formula	symmetry	system	theory	remark	result
Mn₃FeNi₂(110) surface	P4/mmm	6.0 Å thick layer	r2SCAN	doubtful	work function 4.43 eV
ScZnIn	P63mc	(11-20) surface, 8.9 Å film	BEEF-vdW	-	density of states within about 0.2 eV of the Fermi level 0.805 states/eV per atom
TaMo₃	P4/nmm	Ti substituting for Ta, 1 of 8 replaced	PBEsol	-	density of states within about 0.4 eV of the Fermi level 0.481 states/eV per atom
triiron tetraselenide	R-3	Ni substituting for Fe, 1 of 12 replaced	r2SCAN	-	density of states within about 0.4 eV of the Fermi level 0.553 states/eV per atom; spin polarisation near the Fermi level -3.33 %; net spin moment of the cell 29.88 μB; largest spin moment on one atom 2.796 μB
hexagonal palladium monotelluride(11-20) surface	-	8.3 Å thick layer	LDA	doubtful: it includes the strain energy of another functional's geometry	surface energy 0.71 J/m²
CrMnSb₂O₈	Cmmm	-	PBEsol+DMFT	not the ground state	theoretical band gap 1.51 eV
Sc₃Ir₂Sn	P4/mmm	-	r2SCAN	-	density of states within about 0.4 eV of the Fermi level 0.413 states/eV per atom
Ga₇AlN₆P₂	P3m1	neutral P monovacancy (next to 4 Ga), relative to the pure elements, supercell of 48 atoms	PBEsol	-	formation energy -0.60 eV
NbW3S7Se	P3m1	neutral W vacancy (site 1 of 3), 36-atom cell	GFN1-xTB (tight binding)	-	density of states within about 0.4 eV of the Fermi level 0.436 states/eV per atom
La2Ir3RhSi4	C222	As substituting for Si (next to 4 Ir and 1 Si), 1 in 12	HSE06	-	density of states within about 0.4 eV of the Fermi level 0.264 states/eV per atom
MgRh2Pt	P4/mmm	-	LDA	-	density of states within about 0.4 eV of the Fermi level 0.899 states/eV per atom
Sn₃Ge₃Si₂	Pm	In substituting for Sn (next to 1 Ge, 1 Si and 2 Sn), 1 of 12 replaced	r2SCAN	-	theoretical gap between filled and empty levels 0.000 eV
La2Pt4NiGa3	C222	Pb substituting for Ga (5-fold site), 1 in 9	r2SCAN	-	substitution energy 1.41 eV
LaRhNiSnAs	P4/nmm	-	r2SCAN	-	volume 19.3 Å³ per atom
BaPtTe	Cmcm	-	PET-MAD-S 1.6+D3(BJ) (machine-learned potential)	-	bulk modulus 63 GPa
tantalum diselenide	-	isolated sheet	PBEsol	-	work function 5.48 eV
6H-BaRuO3	P63/mmc	P substituting for O (site 2 of 2), 1 in 18	r2SCAN	-	substitution energy 4.43 eV
MnGa2S2Se2	P1	neutral Se-on-S antisite (site 1 of 2), 35-atom cell	HSE06	-	theoretical widest gap near the Fermi level 2.770 eV; theoretical gap between filled and empty levels 2.770 eV; net spin moment of the cell 25 μB; largest spin moment on one atom 4.489 μB
HfTiAsP	P-3m1	(11-20) surface, 3.6 Å film	r2SCAN	doubtful	density of states within about 0.2 eV of the Fermi level 0.525 states/eV per atom
Cs2NaLi3As2	Pm	K substituting for Na, 1 in 4	mBEEF	doubtful: it includes the strain energy of another functional's geometry	substitution energy 0.54 eV
LiAgGa₂S₄	I-42m	-	PBEsol	-	theoretical widest gap near the Fermi level 1.459 eV; theoretical gap between filled and empty levels 1.459 eV
PtPdSi₂	Pmc2₁	Ge substituting for Si (next to 2 Pd, 4 Pt and 2 Si), Ge doping level: 6.25%	PBEsol	-	density of states within about 0.4 eV of the Fermi level 0.258 states/eV per atom
CaH₂O₂	P-3m1	neutral O interstitial, relative to the pure elements, supercell of 45 atoms	rVV10	-	formation energy 0.90 eV
TiV₃(001) surface	Cmcm	10.5 Å thick layer	HSE06	-	work function 4.62 eV
LaCrCl₃F₃	Fmm2	-	r2SCAN+rVV10	doubtful: the cell and its end members may not have kept one structure	energy of mixing from LaCrF6 and LaCrCl6 in the Fm-3m structure -8.180 meV/atom
Cu₂CdSnS₂Se₂	C2	Pb substituting for Sn, 1 of 4 replaced	r2SCAN	-	substitution energy 0.65 eV
NiCu₂Sn₄(001) surface	C2/m	10.3 Å thick layer	r2SCAN	-	theoretical band gap 0.00 eV
Nb2W2CN3	P3m1	-	PBEsol	-	density of states within about 0.4 eV of the Fermi level 0.268 states/eV per atom; shear modulus (Hill average) 229.2 GPa; Young's modulus (Hill average) 569.8 GPa; elastic constant C11 661.3 GPa; elastic constant C12 195.6 GPa; elastic constant C13 207.3 GPa
BaInSb	Pnma	-	r2SCAN	-	lattice constant a 8.445 Å; lattice constant b 5.235 Å; lattice constant c 10.07 Å
Al₆As₅Sb	R3	neutral Sb-on-As antisite (site 3 of 3), periodic cell with 48 atoms	TPSSh	-	theoretical widest gap near the Fermi level 2.042 eV; theoretical gap between filled and empty levels 2.042 eV
epsilon-titanium monoxide	-	Mg substituting for Ti (6-fold site), 1 of 18 replaced	GFN1-xTB (tight binding)	-	density of states within about 0.4 eV of the Fermi level 1.148 states/eV per atom
Mo₅Se₉Te	Cm	isolated sheet, 1-layer-thick film	MS-PBEl	doubtful	electron affinity 3.89 eV